Simulation summary

When Sr2Ag4In5 (space group Immm) is calculated with r2SCAN, the occupation n_4d per Ag atom is 9.8, the occupied Ag 4d band center relative to the Fermi level is -5.11 eV, the occupation n_5s per In atom is 1.3, the occupied In 5s band center relative to the Fermi level is -5.46 eV, the occupation n_5p per In atom is 2.5 and the occupied In 5p band center relative to the Fermi level is -2.58 eV.
We ran r2SCAN+rVV10 on Y6ZnBi2 (space group P-62m) and found that its occupation n_6p per Bi atom is 3.8 and its occupied Bi 6p band center relative to the Fermi level is -3.18 eV.
We ran r2SCAN on Nd2Mn3Cu9P7 (space group P-6) and found that its occupation n_3p per P atom is 4.2 and its occupied P 3p band center relative to the Fermi level is -4.61 eV.
We ran r2SCAN+rVV10 on Cs3Ag2PbCl9 (space group P-3m1) and found that its occupation n_6p per Pb atom is 1.5, its occupation n_3p per Cl atom is 5.6 and its occupied Cl 3p band center relative to the Fermi level is -2.49 eV.
We ran r2SCAN+rVV10 on TlNiS (space group P21/c) and found that its occupation n_6s per Tl atom is 1.8, its occupied Tl 6s band center relative to the Fermi level is -5.66 eV, its occupation n_6p per Tl atom is 1.2, its occupation n_3d per Ni atom is 8.8, its occupied Ni 3d band center relative to the Fermi level is -1.94 eV and its occupation n_3p per S atom is 4.6.
We ran r2SCAN on Ni2GaGe2 (space group Pmmn) and found that its occupation n_3d per Ni atom is 8.9, its occupied Ni 3d band center relative to the Fermi level is -2.64 eV, its occupation n_4s per Ga atom is 1.2, its occupied Ga 4s band center relative to the Fermi level is -7.69 eV, its occupation n_4p per Ga atom is 2.2 and its occupied Ga 4p band center relative to the Fermi level is -5.18 eV.
We ran r2SCAN on BaMg11Al (space group C2/m) and found that its occupation n_5p per Ba atom is 6.0, its occupied Ba 5p band center relative to the Fermi level is -13.64 eV, its occupation n_3p per Al atom is 3.7 and its occupied Al 3p band center relative to the Fermi level is -2.35 eV.
When Ag2CrZr2S6 (space group P2/c) is calculated with r2SCAN, the occupation n_4d per Ag atom is 9.8, the occupied Ag 4d band center relative to the Fermi level is -4.62 eV, the occupation n_3d per Cr atom is 4.7, the occupied Cr 3d band center relative to the Fermi level is -3.43 eV, the occupation n_4d per Zr atom is 2.7 and the occupation n_3p per S atom is 4.7.
When BaAu2In3 (space group C2/m) is calculated with r2SCAN, the occupation n_5p per In atom is 2.3 and the occupied In 5p band center relative to the Fermi level is -3.03 eV.
We ran r2SCAN+U on Mn2NbO3(PO4) (space group Cm) and found that its occupation n_2p per O atom is 5.0 and its O 2p-band center vs. VBM (occupied states) is -3.94 eV.
We ran r2SCAN on HfZrSi (space group Fmmm) and found that its occupation n_5d per Hf atom is 3.1, its occupied Hf 5d band center relative to the Fermi level is -1.58 eV, its occupation n_4d per Zr atom is 3.1, its occupied Zr 4d band center relative to the Fermi level is -1.55 eV, its occupation n_3p per Si atom is 3.0 and its occupied Si 3p band center relative to the Fermi level is -3.08 eV.
When BaZrV2O8 (space group C2/m) is calculated with r2SCAN, the occupation n_2p per O atom is 4.9 and the O 2p-band center vs. VBM (occupied states) is -1.80 eV.
When La3Mg5 (space group Im-3m) is calculated with r2SCAN, the occupation n_5d per La atom is 2.9, the occupied La 5d band center relative to the Fermi level is -1.19 eV, the occupation n_4f per La atom is 0.1 and the occupied La 4f band center relative to the Fermi level is -0.68 eV.
We ran r2SCAN on UTcNi2 (space group P4/mmm) and found that its occupation n_3d per Ni atom is 8.7 and its occupied Ni 3d band center relative to the Fermi level is -2.08 eV.
When BaCaCdP2 (space group Cmc21) is calculated with r2SCAN+rVV10, the occupation n_5p per Ba atom is 6.0, the Ba 5p-band center vs. VBM (occupied states) is -13.19 eV, the occupation n_4d per Cd atom is 10, the Cd 4d-band center vs. VBM (occupied states) is -8.57 eV, the occupation n_3p per P atom is 4.8 and the P 3p-band center vs. VBM (occupied states) is -1.68 eV.
We ran r2SCAN on Sc3Au2Ga (space group P4/mmm) and found that its occupation n_3d per Sc atom is 1.9, its occupied Sc 3d band center relative to the Fermi level is -2.32 eV, its occupation n_5d per Au atom is 9.6, its occupied Au 5d band center relative to the Fermi level is -5.24 eV, its occupation n_4s per Ga atom is 1.3 and its occupied Ga 4s band center relative to the Fermi level is -6.66 eV.